Simulation summary

Pd5PbAs in P4/mmm was studied in TM, where its reflectance at 589 nm equals 61.68 %, its n(589 nm) equals 2.674, its extinction coefficient κ (λ = 589 nm) equals 3.797, its n(193 nm) equals 1.550 and its extinction coefficient κ (λ = 193 nm) equals 1.806. CsTlPdSe2 in Imm2 was studied in GGA-PBEsol (remark: without LO-TO splitting), where its highest Γ-point phonon frequency equals 239 cm-1. FeNiHf2O6 in R3 was studied in LDA+U, where its total magnetic moment per atom equals 0.6 μB per atom. KPrS2 in R-3m (+0.8% biaxial strain in the (0001) plane) was studied in GGA-PBEsol (remark: doubtful: the cells may be in different spin or electronic states, so their differences needn't come from the stated change), where its density of states within about 0.2 eV of the Fermi energy equals 1.576 states/eV per atom, its ⟨vF⟩ equals 0.472 10⁵ m/s, its E_strained − E_unstrained equals -10.09 meV/atom and its ⟨σ∥⟩ (tension positive) equals 0.295 GPa. Within GGA-PBEsol, BaCaP in P4/nmm is found to have a K0 of 35 GPa. Within HSE, Sn3Ge5Se8 in P1 (remark: doubtful: the k-points may have missed a band edge, or a crossing of bands) is found to have a calculated bandgap energy of 1.3 eV. Sc2In in I4/mmm was studied in r²SCAN, where its calculated density equals 4.848 g/cm^3, its average nearest-neighbor distance equals 3.124 angstrom, its lattice constant a equals 3.278 angstrom, its unit-cell parameter c equals 13.05 angstrom and its avg. NN distance at the In site (8 neighbors) equals 3.124 angstrom. WMoRuCu in Pmm2 was studied in OFR2, where its formation energy per atom equals 0.2 eV atom⁻¹.